compound	case	method	remark	⁶⁷Zn quadrupole coupling C_Q (eQV_zz/h) [MHz]
a-InGaZnO4 (cooling rate 3 K/ps)	Zn atom (bonded to 5 O; 3.22 Å from the defect) at an O vacancy (charge 0; the missing O was bonded to 2 In and 1 Ga; nearest metals In at 1.4 Å, In at 2.3 Å, Ga at 2.4 Å, In at 3.1 Å and Zn at 3.2 Å)	LAK on r2SCAN geometries	such values missed their lab check; a learned potential made the glass	-17.5
amorphous InZnO_x (In/Zn = 1/1)	Zn atom (bonded to 4 O; 3.94 Å from the defect) at an O vacancy holding two H (charge +2; as one H on metal and a hydroxyl; the missing O was bonded to 3 In; nearest metals In at 1.9 Å, In at 2.3 Å, In at 2.7 Å, Zn at 3.3 Å and Zn at 3.4 Å)	LAK on r2SCAN geometries	such values missed their lab check; a learned potential made the glass; includes a lasting rearrangement of the glass	35.9